First-principles data

Calculations on the (001) surface plane of LuCu2Si2 in I4/mmm (terminated by half a layer of Lu over Si) with DFT (r2SCAN) yield a work function of 3.55 eV.
Calculations on the (112) surface plane of tetragonal Nb5Ge3 (terminated by Nb over 4 Ge) with DFT (r2SCAN) yield a work function of 4.53 eV.
Calculations on the (001) surface plane of Ho3Al2 in P42/mnm (terminated by 2 Ho over Al) with DFT (r2SCAN) yield a work function of 2.90 eV.
With r2SCAN+rVV10, we obtain for the (100) surface plane of La3Se4 in I-43d (terminated by half a layer of Se over 2 La) a work function of 2.53 eV.
With DFT (r2SCAN), we obtain for the (110) surface plane of TbCu4Au in F-43m (terminated by 2 Cu over TbCu2Au) a work function of 4.30 eV.
Calculations on the (001) surface plane of MgIn2Sn in P4mm (terminated by In over Sn) with DFT (r2SCAN) yield a work function of 3.80 eV.
With DFT (r2SCAN), we obtain for the (0001) surface plane of AlB2-type MoB2 (terminated by 2 B over Mo) a work function of 6.18 eV.
With DFT (r2SCAN), we obtain for the (100) surface of Ni7Pt in Fm-3m (ending in Ni3Pt over 4 Ni) a work function of 5.10 eV.
Calculations on the (111) surface plane of TiAu2Zn in Fm-3m (terminated by half a layer of Zn over Au) with DFT (r2SCAN) yield a work function of 4.75 eV.
With DFT (r2SCAN), we obtain for the (0001) surface plane of Ca3ScAl8 in R3m (terminated by half a layer of Ca over 3 Al and Sc) a work function of 2.44 eV.
Calculations on the (101) surface plane of LaRuSi3 in I4mm (terminated by half a layer of La over Si) with DFT (r2SCAN) yield a work function of 3.00 eV.
Calculations on the (10-11) surface plane of FeTi2(PO4)3 in R-3c (terminated by O over O and O) with DFT (r2SCAN) yield a work function of 6.93 eV.
Calculations on the (111) surface plane of cubic Laves phase SrRh2 (terminated by half a layer of Rh over Sr) with DFT (r2SCAN) yield a work function of 2.36 eV.
Calculations on the (11-21) surface plane of La2Zn6Ge3 in P-62m (terminated by half a layer of Zn over 4 Zn) with DFT (r2SCAN) yield a work function of 3.65 eV.
With DFT (r2SCAN), we obtain for the (110) surface plane of L12 NbRh3 (terminated by half a layer of Rh over NbRh) a work function of 4.25 eV.
With DFT (r2SCAN), we obtain for the (101) surface plane of Sr2Pt2Cd in Immm (terminated by Cd over Sr) a work function of 3.22 eV.
Calculations on the (011) surface plane of Nd2Ni2Al in Immm (terminated by Nd over Ni) with DFT (r2SCAN) yield a work function of 2.58 eV.
With r2SCAN+rVV10, we obtain for the (10-1) surface plane of Y4As2TeSe in P2/m (terminated by Y over AsSe) a work function of 2.80 eV.
With DFT (r2SCAN), we obtain for the (001) surface plane of Fe2AlB2 in Cmmm (terminated by half a layer of Fe over AlB2) a work function of 3.98 eV.
Calculations on the (101) surface of TaPd in P4/nmm (ending in Ta over Pd) with DFT (r2SCAN) yield a work function of 3.80 eV.
Calculations on the (110) surface plane of MnPd4 in I4/m (terminated by Pd over Pd, Pd and Mn) with DFT (r2SCAN) yield a work function of 4.75 eV.
Calculations on the (100) surface plane of La2Pd2In in P4/mbm (terminated by Pd over La) with DFT (r2SCAN) yield a work function of 3.35 eV.
Calculations on the (0001) surface plane of NiAs-type NiBi (terminated by Bi over Ni) with DFT (r2SCAN) yield a work function of 4.22 eV.
With DFT (r2SCAN), we obtain for the (0001) surface plane of CePtAl4Ge2 in R-3m (terminated by Al over Pt) a work function of 4.51 eV.